Computed values

Al(CH₃)₂Cl* → Al(CH₃)Cl* + CH₃* on the (110) face of RhAl, Al/Rh-terminated, with 11.9 F nm⁻² preadsorbed, 1.01 nm² cell; r2SCAN+rVV10//rev-vdW-DF2 (remark: the same calculation in rev-vdW-DF2 missed its lab check on clean surfaces' barriers; the layer has a lower arrangement that the search missed; the saddle has no imaginary mode on a rigid slab; the surface itself rearranges; the layer rearranges into a higher form than its reference, and a lower one may exist; may include a further rebuilding of the surface; any barrier to entering the layer is left out); ETS relative to the gas-phase reactant -2.01 eV
6-layer WSe₂ with AbA BcB CaC AbA BcB AbA stacking, sites lettered from the bottom, anions in capitals; optB86b-vdW (remark: not checked against measurements; sensitive to the choice of valence shells); areal binding energy per interlayer interface 24.85 meV Å⁻²
Zn_Si defect near the interface between amorphous SiO₂ and the amorphous InGaZnO₄ beneath it, 5.7 Å into the amorphous SiO2 from interface 2, at a site bonded to 4 O; TASK (remark: one site in one model; a metastable level in HSE06; includes a wider rearrangement of the stack; the same calculation in HSE06 missed its lab check); thermodynamic transition level ε(-1/-2) relative to the valence band maximum of amorphous InGaZnO₄ 0.86 eV
B4 zinc oxide, vanadium-for-Zn substitution, net spin 1 μB at charge +2 and 2 μB at charge +1; r2SCAN (remark: from an extrapolated curve; such values missed their lab check); Franck–Condon shift dFC in charge state +1, from the geometry of charge state +2 0.91 eV; electron–phonon coupling strength (Huang–Rhys factor) in charge state +1, from the geometry of charge state +2 17
InGaZnO₄ (amorphous), reaction Zn-O + H2 → Zn-H + H-O of one molecule with one Zn-O bond, at one 2.06 Å bond picked as typical, with the attacked Zn bonded to 5 O, and the leaving O to 2 Zn and 2 In at angles of 84°, 115° and 138° to the bond, with the molecule beside it, before it reacts; r2SCAN+rVV10 (remark: a learned potential made the glass); Zn–O distance (attacked atom to leaving atom) 2.08 Å; distance of the molecule's attacking hydrogen atom from the attacked zinc atom 4.14 Å; interatomic distance between the reacting molecule's attacking H and the migrating H 0.76 Å; distance between the leaving-group oxygen and the transferring hydrogen 3.81 Å
AlSb (F-43m) with 6.25% of the Sb atoms replaced by C (1.1×10²¹ cm⁻³), periodic array of neutral dopants, at the undoped r2SCAN+rVV10 lattice, no spin-orbit coupling; HSE06 on r2SCAN geometries (remark: not checked against measurements); change in VBM energy due to doping, with the host atom cores as reference 0.130 eV; Bloch character retained by the valence band edge 91 %; VBM weight on C 1.6 %; shift of the conduction band minimum on doping, referenced to the host atomic cores -0.020 eV; spectral weight PKm(k) of the conduction band edge state 84 %; projection of the CBM state onto C 4.0 %
Si₃N₄ on the polar planes of GaN, N atom (bonded to 4 Ga at 1.87 to 2.02 Å; 3.2 Å from the defect's centre; 5.9 Å into the GaN from the interface at the N face (000-1) of GaN) at an N vacancy (charge +3; 6.0 Å into the GaN from the interface at the N face (000-1) of GaN) in a stack; r2SCAN ΔSCF on HSE06 geometries (remark: atoms' shifts narrowly missed their lab check; one small model of the interface; a final state kept from drawing electrons into an empty level); N 1s core-level shift relative to the same atom in the defect-free structure 1.26 eV
H-covered 4H-SiC(000-1) with bilayer steps, apart from the reacting sites, reaction BH2* → BH* + H* (decomposition of an adsorbed fragment; the group's H moves to a surface Si atom that is two bonds from its site) at two neighbouring atoms of a step's edge (Si-BH2 and bare Si), 2.62 nm² cell; transition-state theory on ωB97M-V//r2SCAN+rVV10 (remark: r2SCAN+rVV10 missed its lab check on barriers; a higher saddle may lie on the way); log10 k (k in s⁻¹) at 1100 °C 10.3; log10 k (k in s⁻¹) at 1350 °C 10.7; log10 k (k in s⁻¹) at 1600 °C 10.9